First-principles data

rhombohedral perovskite lanthanum aluminate, vanadium substituting for aluminum, most stable configuration of each charge state by r²SCAN (remark: rough, as the host's stress is far from linear; not checked against measurements) → rate of change with pressure of ET − EV for the (+2/+1) level 6 meV/GPa, shift per unit pressure of the (+2/+1) trap depth measured from the conduction band edge, EC − ET -12 meV/GPa
the reaction Hf(N(CH3)2)* → Hf(CH3NCH2)* + H* on Si-terminated HfSi(210) (axes b < c < a) by optB88-vdW//rev-vdW-DF2 (remark: this method puts whole depositions too far uphill) → reaction energy at infinite separation of the adsorbed species 0.23 eV
SiMe3Cl adsorbed on hydroxylated α-Al2O3(1-102), with 4.1 terminal OH and 4.1 bridging OH per nm², molecular adsorption, coverage 0.82 nm⁻² by HSE06-D3//r2SCAN+rVV10 (remark: not checked against measurements; at best metastable, as a reacted form is lower in r2SCAN+rVV10) → adsorption energy, negative when adsorption is favourable -0.65 eV
monoclinic IGZO (InGaZnO4) [#10], complex formed by nitrogen substituting for oxygen and tungsten substituting for indium, Ga and Zn ordered in rows, charge +1, spin 1/2, on the In site with 6 O at a mean 2.19 Å and the O site with 1 Ga and 3 In at a mean 2.15 Å, about Cs symmetry, nucleus: Ga with 4 O at 1.88 to 2.08 Å and 1 N at 2.04 Å, 3.48 Å from the atom with the most spin by HSE06 (remark: sensitive to the k-mesh) → CQ(⁶⁹Ga) 9.78 MHz, asymmetry of the EFG tensor 0.15, net unpaired spin inside the atomic Voronoi polyhedron -0.001 electrons, p contribution to the site's PAW-sphere spin magnetisation -0.001 electrons, d contribution to the site's PAW-sphere spin magnetisation -0.001 electrons